First-principles data

Formula  System  Theory  Remark  Thermochemical threshold at 0 K [eV]
Zn(NC₄H₈) + Cl⁻ channel of DEA to gaseous ZnCl(NC₄H₈)  ligand: pyrrolidino  CCSD(T)//ωB97X-D3(BJ)  not checked against measurements  1.13
gas-phase dissociative electron attachment e⁻ + MnEt(CO)4 → Mn(CO)4 + C2H5⁻  -  r²SCAN-D4//ωB97X-D3(BJ)  not checked against measurements; the double hybrid and the other functionals disagree; a ground state's spin is unsure  2.93
the gas-phase dissociative ionization e⁻ + Mo(CO)5(py) → Mo(CO)4(py)⁺ + CO + 2 e⁻  py: pyridine  PBE0-D3(BJ)//ωB97X-D3(BJ)  not checked against measurements  8.75
gas-phase dissociative ionization e⁻ + BMe2(CH2Ph) → BMe(CH2Ph)⁺ (rearranged) + CH3 + 2 e⁻  -  ωB97M-V//ωB97X-D3(BJ)  not checked against measurements  10.04